Formula, Space group, System, Functional, Remark, Result
amorphous InGaZnO_x (In/Ga/Zn molar ratio 5/1/6), -, "O atom (bonded to 2 In and 1 Zn at 1.94 to 2.13 Å), quenched sample no. 7, free of defects", HSE06 on r²SCAN geometries, such values missed their lab check; a learned potential made the glass, oxygen-17 quadrupolar coupling C_Q 4.77 MHz
α-Al₂O₃, R-3c, "Zn-vacancy pair (Zn_Al–V_Al), charge -2, spin 1, about C1 symmetry, nucleus: Al with 6 O at 1.80 to 2.06 Å, 1.87 Å from the atom with the most spin", HSE06, -, ²⁷Al CQ 1.93 MHz; EFG asymmetry parameter η 0.46; Voronoi spin population of the atom -0.005 electrons; spin-up minus spin-down s occupation in the atom's PAW sphere -0.002 electrons; integrated p spin density inside the atomic PAW sphere -0.004 electrons
Be/Ge co-substituted wurtzite AlN with cation-site fractions of 12.5% Be and 12.5% Ge, -, "cell relaxed to zero stress, single Al₃₆Be₆Ge₆N₄₈ SQS, all units switched together via the layered hexagonal phase", HSE06 on r²SCAN+rVV10 geometries, not checked against measurements, energy barrier for polarization reversal 289.3 meV per formula unit
a Ga vacancy near the interface of SiO2 on GaN(1-100), -, "1.5 Å into the GaN from interface 2, at a site bonded to 4 N", HISS, one site in one model; the same calculation in HSE06 missed its lab check, U_eff = E(q+1) + E(q−1) − 2E(q) at q = -1 0.40 eV
reaction Hf(NH2)Cp2Cl* → Hf(NH2)Cp2* + Cl* on Hf/N-terminated HfN(100), -, -, RPBE//rev-vdW-DF2, -, activation energy from the adsorbed reactant 0.30 eV
Ti(OiPr)4 adsorbed on bare In0.5Ga0.5As(110), -, "molecular adsorption, coverage 0.51 nm⁻²", r²SCAN+rVV10, this method missed its lab check; the alloy is an ordered stand-in, Ead (negative values indicate attraction to the surface) -1.83 eV
reactant complex of the gas-phase ligand exchange Cu(hfac)(cod) + AlH3 → CuH(cod) + AlH2(hfac), -, "singlet; cod: 1,5-cyclooctadiene, hfac: hexafluoroacetylacetonate", PW6B95-D3(BJ)//ωB97X-D3(BJ), not checked against measurements, ΔH(298 K) relative to separated reactants -68.3 kJ/mol
"Ru(0001), with a quarter layer of O in hcp hollows (2×2)", -, "recoil ejection of Ru from the surface, outward normal recoil of Ru (10 Ru-Ru, 1 Ru-O surface bonds, depth 1.14 Å below the top atom), cell area 1.01 nm², 0 K", r2SCAN, -, "mean length of the Ru-Ru bonds anchoring it to the surface, before the kick 2.77 Å; initial length of the Ru–O bond to the surface 2.01 Å; initial Bader charge of the Ru recoil atom 0.22 e; mean Bader charge on the bonded O neighbors before the kick -0.87 e; mean Bader charge on the bonded Ru neighbors before the kick 0.11 e"
diffusion of the pair of substitutional Mg and a vacancy on Si sites along the (211) twin boundary in C11b MoSi2, -, -, RPBE, "not checked against measurements; may be too low, as the bulk's cell is small", point-defect segregation energy from bulk MoSi₂ (negative if exothermic) -2.44 eV
defective α-AlF₃(01-12) surface with one AlF₃ added as an ad-unit, -, "ligand transfer F* + AlCl(CH3)2 → Cl* + AlF(CH3)2, which hands Cl to the added Al atom (originally bonded to 5 F; already with 1 Cl in place of as many F), 1.92 nm² surface cell", r²SCAN+rVV10, not checked against measurements, "pre-reaction adsorption energy, negative for a bound state -2.21 eV; energy of reaction between the separated reactants and the separated products 0.33 eV; ΔE_rxn (separated reactants → adsorbed products, before desorption) -2.49 eV; ΔE_des of the gaseous product 2.82 eV"
2H-AlN, -, "Si-vacancy pair (Si_Al–V_N), total magnetic moment 0 μB for q = -2 and 1 μB for q = -3", HISS + one-dimensional multiphonon theory with HSE06 coupling, "one charge is never the lowest (negative U); one vibration describes it poorly; such values missed their lab check badly, and real capture can be far faster", "direct non-radiative multiphonon capture cross-section for electrons at room temperature, defect initially in charge state -2 8.7e-20 cm²"
amorphous InGaZnO_x (In/Ga/Zn molar ratio 1/3/2), -, nearest metal to an H on metal at an O vacancy holding two H (charge +2), r²SCAN ΔSCF, "not checked against measurements; a learned potential made the glass; without the cell's charged background, about 0.2 eV higher per unit of positive charge; some sites include a lasting rearrangement of the glass", "average Ga 2p binding energy shift for 7 sites occupied by Ga, with respect to the Ga average in the defect-free film 0.44 eV; lowest Ga 2p binding energy shift among 7 Ga sites with respect to the Ga average in the defect-free film -0.19 eV; Ga 2p core-level binding energy shift relative to the Ga average in the defect-free film (maximum over 7 sites where the atom is Ga) 0.83 eV"